Computed values

CdN₂Si (space group R3m, no. 160); GGA-PBE; theoretical density 5.601 g/cm^3; average nearest-neighbour interatomic distance 1.847 Å; a-axis lattice constant 3.168 Å; c lattice constant 17.25 Å; average distance from the Cd site to its 4 nearest neighbors 2.198 Å